Computed values

compound, symmetry, case, functional, remark, result
La2IrGa8, P4/mmm, -, DFT (r2SCAN), -, NN Ir–Ga separation 2.57 Å; shortest Ga–Ga bond length 2.64 Å; NN La–Ga separation 3.10 Å
Ni1 V5, Cmmm, -, DFT (r2SCAN), -, V/N 12.8 A^3/atom
NiPtCuSn, F-43m, -, DFT (r2SCAN), -, electron occupation of the 5s subshell per tin atom 1.4; occupied Sn 5s band center relative to the Fermi level -8.91 eV; electron occupation of the 5p subshell per tin atom 3.0; occupied Sn 5p band center relative to the Fermi level -4.64 eV
MgBe2F6, C2/c, -, DFT (r2SCAN), -, ΔH_f -3.60 eV/atom
SrAuScSe3, Cmcm, -, r2SCAN shifted to the HSE06 gap, -, index of refraction for a-polarized light (589 nm) 3.19; index of refraction for b-polarized light (589 nm) 3.11; index of refraction along c at a wavelength of 589 nm 3.38
Fe1 Pt1 Rh2, Pmm2, -, DFT (r2SCAN), -, colour parameter L* 88; CIELAB a* 1; color parameter b* 0.00; chroma (C*_ab) 1
Ag1 Pd6 Zn2, Fmmm, -, DFT (r2SCAN), -, ⟨ε_2^inter⟩ (800–2500 nm) 24
PdSbSe3, P21/m, 121Sb Mössbauer spectrum, r2SCAN+rVV10, -, isomeric shift of Sb referred to InSb -3.89 mm/s; Sb quadrupole coupling constant 4.02 mm/s; Sb-site V_zz -9.18 ×10²¹ V/m²; electric field gradient asymmetry η at the antimony nucleus 0.04
TaVPd4, C2/m, -, DFT (r2SCAN), -, average QTAIM charge of Ta 1.46 e; average QTAIM charge of V 1.15 e; average QTAIM charge of Pd -0.65 e
Se8 Ti4 V1, C2/m, -, DFT (r2SCAN), -, NN Ti–Se separation 2.52 Å; NN V–Se separation 2.58 Å
Hf1 S4 Sn1, P2/m, -, r2SCAN+rVV10, -, average QTAIM charge of Hf 2.27 e; average QTAIM charge of Sn 1.70 e; average QTAIM charge of S -0.99 e
nickel manganite (NiMn₂O₄), Fdd2, -, r2SCAN+U, -, splitting between the top valence band and the next same-spin band 0.18 eV
LuCoGe2, Cmcm, -, DFT (r2SCAN), -, magnitude of the Co quadrupole coupling constant 3.00 MHz; maximum cobalt nuclear quadrupole resonance (NQR) frequency 0.643 MHz
Cu2 Sc1 Zn4, I4/mmm, -, DFT (r2SCAN), -, "optical dielectric constant (real part, 633 nm) -3.8; ε_2 at 633 nm 20"
Ca8RhPt2, Cm, -, DFT (r2SCAN), -, NN Ca–Pt separation 2.86 Å; NN Ca–Rh separation 2.93 Å
K1 Rb1 S3 Si1, C2/m, -, hybrid DFT (HSE06), -, "computed smallest direct band-gap energy E_g,dir 3.92 eV; computed E_g (with SOC) 3.84 eV"
PrDyYb2S6, P21/m, -, r2SCAN+rVV10, -, V/N 23.1 A^3/atom
Ag1 F6 K2 Rb1, P2₁/c, -, r2SCAN shifted to the HSE06 gap, -, n at 589 nm along the indicatrix axis 13° from the crystallographic c axis 1.59; index of refraction for b-polarized light (589 nm) 1.60; real part of the refractive index at 589 nm with the electric field 21° off the a axis 1.60
C₁₁H₈Cl₂N₂OZn, C2/c, -, r2SCAN+rVV10 shifted to the HSE06 gap, -, real part of the refractive index at 589 nm with the electric field 43° off the a axis 1.67; index of refraction for b-polarized light (589 nm) 1.82; n at 589 nm along the indicatrix axis 45° from the crystallographic c axis 1.93
Au3 Na1 Se4 Zr1, P4̄3m, -, hybrid DFT (HSE06), -, computed band gap E_g 0.95 eV
Cs3 S4 V1, Pnma, -, DFT (r2SCAN), -, electronic band gap at the r2SCAN level without SOC 2.13 eV
Mn1 P2 Ru1 Y1, I4̄m2, -, DFT (r2SCAN), -, V/N 15.4 A^3/atom
Ca1 Ir1 Ta1, P4/nmm, -, DFT (r2SCAN), -, magnitude of the Ta quadrupole coupling constant 1242 MHz; maximum tantalum nuclear quadrupole resonance (NQR) frequency 266 MHz
GdCuO2, R-3m, -, DFT (r2SCAN), -, average QTAIM charge of Gd 2.15 e; average QTAIM charge of Cu 0.54 e; average QTAIM charge of O -1.34 e
Fe1 Hg1 O3, P2₁/m, -, r2SCAN+U+rVV10, -, net magnetic moment μ 0.00 μB/atom
Cu1 Nb2 Ni1, P4/mmm, -, DFT (r2SCAN), -, interband ε_2 at 3 eV 19; interband ε_2 at 5 eV 11
Ag4 Al2 Mg1 Y1, R3̄m, -, DFT (r2SCAN), "metallic, and in good metals electrons carry most of the heat", Pugh ratio (K/G) 2.82; compressional wave velocity 4.29 km/s; shear-wave speed c_s 2.10 km/s; average sound speed v_avg 2.36 km/s; θ_Debye 265 K; minimum lattice contribution to the thermal conductivity 0.67 W m-1 K-1
Ga8 Rh3 Yb3, Immm, -, DFT (r2SCAN), -, reflectivity (450 nm) 48 %; reflectivity (550 nm) 50 %; reflectivity (633 nm) 55 %; reflectivity (650 nm) 55 %
Ca1 Np2 Rb3 S6, C2/m, -, hybrid DFT (HSE06), -, "computed smallest direct band-gap energy E_g,dir 0.64 eV"
F6 Hf1 Zn1, R3̄, -, DFT (r2SCAN), -, compression modulus 14 GPa
Ba1 O3 Pt1 Sr1, C2/m, -, r2SCAN shifted to the HSE06 gap, -, zero-frequency electronic refractive index 2.27; ε_∞ 5.13; n at 589 nm 2.41; double refraction at long wavelengths 0.182; birefringence at 589 nm 0.266; photon energy at which the direct absorption coefficient reaches 1 μm⁻¹ 2.71 eV
BiCoF6, P-1, -, r2SCAN+U, -, stiffness coefficient c44 37.4 GPa; stiffness coefficient c55 33.7 GPa; stiffness coefficient c66 19.5 GPa; stiffness coefficient c14 -15.6 GPa; stiffness coefficient c15 10.9 GPa; stiffness coefficient c16 1.6 GPa